Computed values

Mn at the Σ3 (110) twist grain boundary in bcc Mo, substituting for Mo, 4.75 solute atoms per nm² by r2SCAN -> minimum Mn-Mo distance 2.66 Å, smallest distance between two Mn atoms 2.73 Å, Bader partial charge on the Mn solute 0.22 e, Δδn (normal expansion, relative to clean GB) -0.06 Å, Mn impurity moment 3.42 μB